Computed values

crystal  space group  system  method  remark  result
GeAsSe  C2/m, #12  selenium-site chlorine, in the growth that favours it most  r²SCAN+rVV10 with HSE06 band edges  further charges may be stable  E_f(q = +1, EF = E_VBM) 0.58 eV; E_f(q = 0, EF = E_VBM) 1.25 eV; E_f(q = -1, EF = E_VBM) 1.81 eV
Y3LaO6  C2, #5  hydrogen interstitial, in the growth that favours it most  r²SCAN with HSE06 band edges  further charges may be stable  E_f(q = +1, EF = E_VBM) -1.96 eV; E_f(q = -1, EF = E_VBM) 4.38 eV